Computed values

## diamond cubic Si (Fd-3m), Fe on Si's site, charge 0, spin 2, about Cs symmetry, nucleus: Si with 4 Si at 2.33 to 2.36 Å, 3.9 Å from the atom with the most spin, mean of 2 alike
PBEsol on HSE06 geometries results
remark: not a gapped ground state in this method
N↑ − N↓ in the atom's Voronoi cell: 0.034 electrons